Simulation summary

Crystal  Theory  Remark  Result
single Sb atom on freestanding pristine monolayer WS<sub>2</sub> in the 1H phase  rev-vdW-DF2 on r²SCAN+rVV10 geometries  not checked against measurements; assumes that the spin changes freely  ΔE‡ for passage through the sheet, relative to the landing site 7.70 eV
one Se atom on free-standing monolayer h-BN with a divacancy  RPBE-D3(0) on r²SCAN+rVV10 geometries  r2SCAN+rVV10 missed the one such barrier measured; bonds of the sheet break open; only between two bound sites, not for getting free; leaving the opening costs more; partly strain, at r2SCAN+rVV10's lattice constant  activation barrier for migration from the landing site through the 2D layer 0.49 eV
one Zr atom on free-standing pristine monolayer GaS  rev-vdW-DF2 on r²SCAN+rVV10 geometries  not checked against measurements; the atom pulls one of the sheet's from its place; a trap on the path costs more to leave; assumes that the spin changes freely  ΔE‡ for passage through the sheet, relative to the landing site 0.88 eV
one Ir atom on defect-free freestanding single-layer GaS  HSE06+rVV10 on r²SCAN+rVV10 geometries  not checked against measurements; a trap on the path costs more to leave  ΔE‡ for passage through the sheet, relative to the landing site 0.40 eV
one Pt adatom on free-standing monolayer 1H-MoS<sub>2</sub> with one Mo replaced by Nb  rev-vdW-DF2 on r²SCAN+rVV10 geometries  not checked against measurements  ΔE‡ for passage through the sheet, relative to the landing site 3.96 eV
single Cr atom on freestanding 1H-NbS<sub>2</sub> monolayer with one S vacancy in the top S layer  rev-vdW-DF2  not checked against measurements; assumes that the spin changes freely  penetration barrier from above, relative to the landing site 2.01 eV; activation energy for passing through the sheet from below, starting from the landing site 2.01 eV
single Rh atom on free-standing graphene with an O-doped divacancy (4 rim C atoms replaced by O)  HSE06+rVV10 on r²SCAN+rVV10 geometries  not checked against measurements  ΔE‡ for passage through the sheet, relative to the landing site 1.94 eV; out-of-plane migration barrier through the layer, starting at the deepest site 1.99 eV
one Mo atom on free-standing graphene with a trivacancy  r²SCAN+rVV10  not checked against measurements; may not be converged; leaving the opening costs more  ΔE‡ for passage through the sheet, relative to the landing site 0.27 eV
one Ag atom on free-standing monolayer 1H-MoS2 with a vacancy of one Mo and all its six S neighbours  r²SCAN+rVV10  not checked against measurements; the empty opening is metastable; the atom falls into the opening, which then holds it; leaving the opening costs more  ΔE‡ for passage through the sheet, relative to the landing site 0.00 eV
single Sn atom on freestanding 1H-WSe<sub>2</sub> monolayer with one Se vacancy in the top Se layer  rev-vdW-DF2 on r²SCAN+rVV10 geometries  not checked against measurements; assumes that the spin changes freely  penetration barrier from above, relative to the landing site 6.24 eV; activation energy for passing through the sheet from below, starting from the landing site 4.14 eV
one Na atom on a free-standing 1H-MoTe<sub>2</sub> sheet with an isolated Mo vacancy  RPBE on r²SCAN+rVV10 geometries  not checked against measurements; assumes that the spin changes freely  ΔE‡ for passage through the sheet, relative to the landing site 1.36 eV
one Au atom on free-standing pristine monolayer h-BN  RPBE on r²SCAN+rVV10 geometries  not checked against measurements  ΔE‡ for passage through the sheet, relative to the landing site 7.68 eV
one Al atom on free-standing pristine monolayer 1T-TiS2  HSE06+rVV10 on r²SCAN+rVV10 geometries  not checked against measurements; assumes that the spin changes freely  ΔE‡ for passage through the sheet, relative to the landing site 1.75 eV; out-of-plane migration barrier through the layer, starting at the deepest site 2.03 eV
one Ca atom on free-standing pristine hexagonal bilayer SiO2  HSE06+rVV10 on r²SCAN+rVV10 geometries  not checked against measurements  ΔE‡ for passage through the sheet, relative to the landing site 1.57 eV
single Ga atom on freestanding pristine monolayer WSe<sub>2</sub> in the 1H phase  r²SCAN+rVV10  not checked against measurements  ΔE‡ for passage through the sheet, relative to the landing site 3.45 eV
one Cr atom on free-standing pristine monolayer 1H-WS2  rev-vdW-DF2 on r²SCAN+rVV10 geometries  not checked against measurements; assumes that the spin changes freely  ΔE‡ for passage through the sheet, relative to the landing site 2.76 eV